First-principles data

| formula | case | theory | remark | ΔE_B(Si 2p) referenced to the mean E_B inside the Si without the defect [eV] |
|---|---|---|---|---|
| SiO2-covered Si(001) (model #2) | Si atom (bonded to 1 O at 1.68 Å and 3 Si at 2.36 to 2.38 Å; 1.9 Å from the defect's centre; 2.6 Å into the Si from the interface) at a regular Si-Si bond with added Cl (charge 0; spin moment 1 μB; 1.0 Å into the Si from the interface) in a stack | r2SCAN ΔSCF on HSE06 geometries | atoms' shifts narrowly missed their lab check; one small model of the interface; the mean of any spin-split line; the named bond stays whole, and another breaks; the frozen core made Si's shifts 12% too large in test molecules | 1.11 |